Simulation summary

| Formula | Symmetry | Method | Result |
|---|---|---|---|
| rhombohedral LaS<sub>2</sub>Sc | R-3m | r2SCAN | states at the Fermi level per eV per atom of its element (La 5d) 0.70; states at the Fermi level per eV per atom of its element (La 4f) 0.19; states at the Fermi level per eV per atom of its element (Sc 3d) 0.71; states at the Fermi level per eV per atom of its element (S 3p) 0.062 |
| triclinic Cs<sub>2</sub>Ge<sub>2</sub>Hg<sub>3</sub>S<sub>8</sub> | P-1 | r²SCAN+rVV10 | quadrupole coupling size (Ge) 9.91 MHz; highest NQR line (Ge) 1.61 MHz |
| K4NaPa3S8 | R-3m | r²SCAN+rVV10 | site moments (Pa) 1.02 μB |
| orthorhombic Ba<sub>3</sub>S<sub>2</sub>Se | Immm | r²SCAN+rVV10 | energy of formation -2.42 eV per atom |
| tetragonal Cu<sub>2</sub>IrZn | P4/mmm | r2SCAN | volume 12.6 Å³ per atom |
| RbKPtS2 | Imm2 | r²SCAN+rVV10 | energy above hull 6 meV/atom; cohesive energy 3.91 eV/atom; density 5.14 g/cm³; formation energy with spin-orbit coupling -1.094 eV/atom |
| monoclinic GdLiSe<sub>3</sub>Sr | C2/m | r²SCAN+rVV10 shifted to the HSE06 gap | calculated onset above band gap 0.53 eV; onset of direct absorption at 10 per μm 3.21 eV; direct absorption at 589 nm 0.00 per μm; efficiency of an ideal solar cell 0.5 μm thick by direct absorption 8.3 % |
| tetragonal La<sub>2</sub>Ni<sub>4</sub>P<sub>3</sub>Zn | P-4m2 | r2SCAN | energy of formation -0.94 eV per atom |